Q: What does r2SCAN ΔSCF on r2SCAN+rVV10 geometries give for a C atom (in a molecule with no bond to the surface; bonded to 2 H and 2 C; one of 2 alike) of intact adsorbed trimethyl(pyrrolidino)silane on silanol-terminated SiO2 (α-cristobalite, (101) face) with 4.9 single ≡Si–OH sites per nm² (θ = 0.61 nm⁻²) (remark: its lab check passed, but had no case like this)?
A: The C 1s XPS peak position on a binding-energy scale zeroed at the adsorbate-free surface's vacuum level and calibrated with one measured line is 290.38 eV.